{"formula": "α-cristobalite SiO2(101) with 4.9 single silanols per nm²", "case": "Mn atom (in HMnS; bonded to S, and to 2 O of the surface) of the adsorbed product of the step O-Mn(EtCp)* + H2S → O-Mn(SH)* + EtCpH (earlier: Mn(EtCp)2 binds at O-H and loses EtCp as EtCpH), coverage 0.61 per nm²", "xc": "HSE06 ΔSCF on r²SCAN+rVV10 geometries", "remark": "its lab check passed, but had no case like this; its calibration, in a metal, may not carry over; the product may have lower forms; less sure, as electrons probably drifted into a level that the hole pulls down; about the mean of a spin-split line; less sure for a transition metal in a compound", "Mn 2p3/2 binding energy (referenced to the vacuum level of the adsorbate-free surface, calibrated to one measured line) [eV]": 647.26}